With HSE06 ΔSCF on r2SCAN geometries, we obtain for a Ga atom (with a share of the trapped electrons; neighbours O at 1.89, 1.95 and 1.95 Å; nearest metal In at 2.66 Å; 1.56 Å from the defect) at an O vacancy holding one H (charge -1; as H on metal; the missing O was bonded to 1 In, 1 Ga and 1 Zn; nearest metals Ga at 1.6 Å, In at 1.9 Å, Zn at 1.9 Å, Ga at 3.2 Å and In at 3.5 Å) in amorphous InGaZnO4 (cooled at 3 K/ps) (remark: not checked against measurements; a learned potential made the glass; metals trap two of the electrons, and in HSE06 such forms are almost never as stable as charge +1; includes a lasting rearrangement of the glass; without the cell's charged background, about 0.2 eV higher per unit of positive charge) a core-level Ga 2p binding-energy shift (relative to its element's mean in the defect-free film) of -0.16 eV. Calculations on the surface reaction SiH(CH3)3* → SiH(CH3)2* + CH3* on the (0001) facet of Ru precovered with 2.5 acac nm⁻² (1.59 nm² cell, acac: acetylacetonate) with r2SCAN+rVV10//rev-vdW-DF2 (remark: the same calculation in rev-vdW-DF2 missed its lab check on clean surfaces' barriers; the saddle has no imaginary mode on a rigid slab; DFT didn't follow the whole path; an earlier saddle may be higher) yield an activation barrier from the adsorbed reactant of 0.49 eV. With rev-vdW-DF2, we obtain for an ordered monolayer of the phosphonic acid C8H19O3P (R-PO(OH)2 → RPO3H* + ½ H2, R = octyl) on adsorbate-free Ti(0001) surface (3.37 molecules per nm², 1 per cell) (remark: this kind of calculation missed its lab check; r2SCAN+rVV10's magnetism here may be an artefact; a packing that reacted further is lower, so the layer may not last; without spin, though the layer may be magnetic) a monolayer thickness (from the uncoated surface's top atom to the molecules', not counting H) of 9.4 Å. Calculations on an ordered monolayer of the alcohol C10H5F17O (R-OH → RO* + H*, R = 1H,1H,2H,2H-perfluorodecyl, H* on a surface anion) on bare (001)-oriented monoclinic HfO2 surface with optB88-vdW on rev-vdW-DF2 geometries (remark: this kind of calculation missed its lab check; at one density or more, the reference surface relaxed to a lower form) yield a packing density with the lowest energy per molecule (out of 1.9, 2.53 and 3.79) of 1.90 molecules/nm².